Simulation summary

With DFT (r2SCAN), we obtain for intermetallic TaNb2Mo2W6 [Cm, #8] (-3% biaxial strain in the (100) plane, other dimensions held) a near-Fermi-level density of states (DOS, window half-width ≈ 0.4 eV) of 0.404 states/eV per atom, a strain energy of 62.26 meV atom⁻¹ and an avg. in-plane stress (+ = tension) of -21.85 GPa. With hybrid DFT (HSE06), we obtain for Ag4Zn2TiGeS8 [C2, #5] (on the lattice of Ag4Zn2TiGeSe8) a calculated VBM–CBM gap of 2.25 eV. Calculations on intermetallic AgAu2Al3In [Amm2, #38] with DFT (r2SCAN) yield a mass per unit volume of 9.303 g cm⁻³, an average nearest-neighbour interatomic distance of 2.765 Å, an a-axis lattice constant of 4.266 Å, a b-axis length of 4.101 Å, a c of 28.47 Å and an Au-site bond length averaged over the 12 nearest neighbours of 2.897 Å. With r2SCAN+rVV10, we obtain for C14H24CoN2O15As4 [C2/c] a mass per unit volume of 2.272 g cm⁻³, an average nearest-neighbour interatomic distance of 1.192 Å, a ∠(a, c) of the conventional cell of 90.19 ° and an As-site bond length averaged over the 3 nearest neighbours of 1.693 Å. With SCAN, we obtain for ordered CdS0.75Te0.25 [Cmmm, #65] (remark: doubtful: it includes the strain energy of another functional's geometry) a formation energy of -0.53 eV per atom. Calculations on the yttrium germanide Y3Ge7 [Cmmm, #65] with DFT (r2SCAN) yield an atomic volume of 20.6 Å^3/atom. With DFT (PBEsol), we obtain for intermetallic NiAuIn [Imma, #74] an atomic volume of 17.9 Å^3/atom. With DFT (r2SCAN), we obtain for ordered Sn0.5Si0.5C [Pmm2, #25] a formation energy of 0.75 eV per atom. Calculations on CH3Cl3Sn [Pnma, #62] (+2.4% shear strain between [001] and [010]) with PBEsol+D3(BJ) (remark: doubtful) yield a directional harmonic mean hole mass ⟨1/mh*⟩⁻¹ of 1.740 m_0. With hybrid DFT (HSE06), we obtain for Ga3N2As [R3, #146] (at 3 GPa) a calculated smallest direct gap of 0.629 eV. With hybrid DFT (HSE06), we obtain for wolframite indium niobate (-1.6% uniaxial strain along [100]) a calculated smallest direct gap of 4.941 eV. With DFT (r2SCAN), we obtain for the lead zirconium tin oxide Pb2ZrSnO6 [P4mm, #99] an electron effective mass m* of 0.36 m_0.